{"formula": "Ba3CeSe7", "sg": "Imm2", "xc": "r²SCAN+rVV10", "average volume per atom [Å^3/atom]": 30.9}
{"formula": "cubic Mg3NiO4", "sg": "Pm-3m, No. 221", "case": "temperature: 300, grain: 20, mass of: Mg, mass: 61.0", "xc": "Boltzmann equation in r²SCAN+U, with Mg's mass set to 61", "remark": "without scattering by spins", "directionally averaged κ_L at 300 K from the r2SCAN+U phonon BTE with one element's mass altered [W/m·K]": 33.64, "largest principal value of the r2SCAN+U BTE lattice thermal conductivity tensor at 300 K after mass substitution on one element [W/m·K]": 33.64, "smallest principal value of the lattice thermal conductivity tensor at 300 K from the Boltzmann transport equation with r²SCAN+U and a modified mass for one element [W/m·K]": 33.64, "lattice thermal conductivity anisotropy ratio κ_max/κ_min at 300 K (BTE, r2SCAN+U, one element's mass changed)": 1.00, "directionally averaged lattice thermal conductivity of the isotopically pure crystal at 300 K from the Boltzmann transport equation using r²SCAN+U, with an altered atomic mass for one element [W/m·K]": 34.98, "a-axis lattice thermal conductivity at 300 K (BTE, r2SCAN+U, atomic mass of one element modified) [W/m·K]": 33.64}
{"formula": "(0 1 0) orthorhombic Zn2BeO3 surface", "sg": "Cmc2_1, No. 36", "xc": "r2SCAN", "E_surf [J/m^2]": 1.21}
{"formula": "monoclinic KNiO2", "sg": "C2/m, No. 12", "case": "temperature: 300, mass of: K, mass: 156.0", "xc": "Boltzmann equation in the hybrid HSE06, with K's mass set to 156", "remark": "without scattering by spins", "orientationally averaged κ_ph at T = 300 K from the BTE with HSE06 force constants and an artificial mass for one element [W/m·K]": 6.23, "lattice thermal conductivity along the most conductive direction at 300 K from the Boltzmann transport equation (HSE06, atomic mass of one element changed) [W/m·K]": 15.57, "lowest directional κ_L at 300 K from the HSE06 phonon Boltzmann transport equation with one element's mass modified [W/m·K]": 1.24, "lattice thermal conductivity anisotropy ratio κ_max/κ_min at 300 K (BTE, HSE06, one element's mass changed)": 12.58, "directionally averaged lattice thermal conductivity of the isotopically pure crystal at 300 K from the Boltzmann transport equation using HSE06, with an altered atomic mass for one element [W/m·K]": 6.45, "a-axis lattice thermal conductivity at 300 K (BTE, HSE06, atomic mass of one element modified) [W/m·K]": 1.89}
{"formula": "Sr2HgGe", "sg": "Fm-3m", "xc": "r2SCAN", "crystallographic density D_x [g/cm3]": 6.27, "formation energy ΔE_cp relative to the most competing phases [meV per atom]": 3, "E_coh per atom [eV/atom]": 2.63}
{"formula": "Cu2Ta4O11", "sg": "P2/c", "xc": "r²SCAN+U", "heat of formation [eV/atom]": -2.71}
{"formula": "triclinic HgTi2O5", "sg": "P-1, No. 2", "xc": "r²SCANh", "calculated smallest direct band-gap energy E_g,dir [eV]": 4.04, "crystallographic density D_x [g/cm3]": 5.70}
{"formula": "cubic Lu2Co3Ni", "sg": "P4_332, No. 212", "xc": "r2SCAN", "shear modulus G [GPa]": 28.1, "modulus of elasticity [GPa]": 78.5}
{"formula": "tetragonal Tl2BaSnSe4", "sg": "P-42_1c, No. 114", "xc": "r²SCAN+rVV10", "average volume per atom [Å^3/atom]": 30.3}
{"formula": "hexagonal GaAlSi4As2", "sg": "P6_3mc, No. 186", "xc": "r²SCAN+rVV10", "net magnetic moment μ [μB per atom]": 0.00}
{"formula": "orthorhombic AlNbO3", "sg": "Pca2_1, No. 29", "xc": "r2SCAN", "formation energy ΔE_cp relative to the most competing phases [meV per atom]": 38}
{"formula": "orthorhombic CaTm5MgS8", "sg": "Immm, No. 71", "xc": "the free ion's multiplets", "300 K effective moment of the f-block ion in the free-ion limit [μB]": 7.6}
{"formula": "monoclinic Si7N9", "sg": "P2_1/m, No. 11", "xc": "r2SCAN", "average volume per atom [Å^3/atom]": 11.4}
{"formula": "half-Heusler TiNiSn", "xc": "strained cells' stresses (r²SCAN)", "input longitudinal modulus for the AMSET calculation [GPa]": 239}
{"formula": "orthorhombic Be7SiN6", "sg": "Pmm2, No. 25", "case": "temperature: 300", "xc": "r2SCAN", "c-axis κ_lat at 300 K from first-principles Boltzmann transport (r²SCAN) [W/m·K]": 35.78}
{"formula": "(1 0 3) orthorhombic NaPtAlO4 surface", "sg": "Imma, No. 74", "xc": "r2SCAN", "remark": "may be polar", "E_surf [J/m^2]": 1.63}
{"formula": "KGaSb3As", "sg": "Pnma", "xc": "r²SCAN+rVV10", "crystallographic density D_x [g/cm3]": 5.05, "E_coh per atom [eV/atom]": 2.91}
{"formula": "trigonal DySi3O", "sg": "P-3m1, No. 164", "xc": "HSE06", "remark": "4f levels left out", "calculated band gap E_g [eV]": 1.10}
{"formula": "TiFe2BeSi2", "sg": "C2/m", "case": "(001) surface", "xc": "r2SCAN", "vacuum work function [eV]": 4.38}
{"formula": "orthorhombic Tm2TeS2", "sg": "Immm, No. 71", "xc": "r²SCAN+rVV10", "crystallographic density D_x [g/cm3]": 6.22, "formation energy ΔE_cp relative to the most competing phases [meV per atom]": 1}
{"formula": "Ag2Zn2ThSiO4(AsO4)2", "sg": "C2/c", "case": "(010) surface", "xc": "r2SCAN", "E_surf [J/m^2]": 0.60}
{"formula": "orthorhombic TiRu3O8", "sg": "Immm, No. 71", "xc": "r2SCAN", "remark": "the magnetic order is undecided", "maximum local moment m_max [μB]": 1.03, "spontaneous magnetization [T]": 0.00, "absolute DOS spin polarization at E_F [%]": 0.00}
{"formula": "orthorhombic W9N", "sg": "Amm2, No. 38", "xc": "r2SCAN", "shear modulus G [GPa]": 162, "modulus of elasticity [GPa]": 417}
{"formula": "tetragonal Zn6Ge5SiAs12", "sg": "I-4, No. 82", "xc": "r2SCAN", "average volume per atom [Å^3/atom]": 22.3}
{"formula": "monoclinic Cs5Ta2Nb3O10F10", "sg": "Cm, No. 8", "xc": "r2SCAN", "static dielectric constant ε_0": 24.7}
{"formula": "GaAlI4", "sg": "C2/c", "xc": "r2SCAN", "net magnetic moment μ [μB per atom]": 0.00}
{"formula": "Cu4TiSe4", "sg": "R3m", "case": "temperature: 900, bands: hse06, carriers: electrons, doping: 19", "xc": "strained cells' stresses (r²SCAN)", "input longitudinal modulus for the AMSET calculation [GPa]": 89}
{"formula": "triclinic Ca4CrIrV2O12", "sg": "P-1, No. 2", "xc": "r²SCAN+U", "crystallographic density D_x [g/cm3]": 5.36, "formation energy ΔE_cp relative to the most competing phases [meV per atom]": 60}
{"formula": "Be2Al2O5", "sg": "Cm", "xc": "r2SCAN", "crystallographic density D_x [g/cm3]": 2.87, "formation energy ΔE_cp relative to the most competing phases [meV per atom]": 160, "E_coh per atom [eV/atom]": 6.24}
{"formula": "orthorhombic Cs2AgTaTe4", "sg": "Fddd, No. 70", "xc": "r²SCAN+rVV10", "shear modulus G [GPa]": 5.1, "modulus of elasticity [GPa]": 13.7}
{"formula": "tetragonal Pb4HfTi3O12", "sg": "I4mm, No. 107", "xc": "r²SCAN with independent particles and HSE06's gap, at 589 nm", "optical birefringence at λ = 589 nm (provided ħω is below the direct bandgap)": 0.015, "index of refraction at λ = 589 nm (if hν is below the direct bandgap)": 2.38}
{"formula": "Ca3Zn3Sb4", "sg": "I-43d", "xc": "r2SCAN", "net magnetic moment μ [μB per atom]": 0.00}